Simulation summary

[transition-state theory on optB88-vdW//r2SCAN+rVV10] hydroxylated monoclinic ZrO2(-111), with 4.5 bridging OH per nm², carrying the product of Mo(CO)6 → Mo(CO)5* + CO, reaction Mo(CO)5* + H2 → Mo(CO)4(H2)* + CO, 1.33 nm² cell, gas at 10 Pa (remark: not checked against measurements; the ligand could probably leave far faster unaided): log₁₀ of the net reaction rate per surface site (s⁻¹) at 150 °C, side reactions ignored = -8.0, log₁₀ of the net reaction rate per surface site (s⁻¹) at 250 °C, side reactions ignored = -5.6, log₁₀ of the net reaction rate per surface site (s⁻¹) at 350 °C, side reactions ignored = -4.0, log₁₀ of the net reaction rate per surface site (s⁻¹) at 450 °C, side reactions ignored = -2.8
[ωB97M-V/SMD//B3LYP-D4 with no outer waters] [Ru(NH3)(H2O)5]³⁺(aq), octahedral, spin multiplicity 2: Ru–N(ammine) Wiberg bond order = 0.50, lowest Ru–H2O bond order (Wiberg) = 0.28, maximum Ru–OH₂ Wiberg bond index = 0.41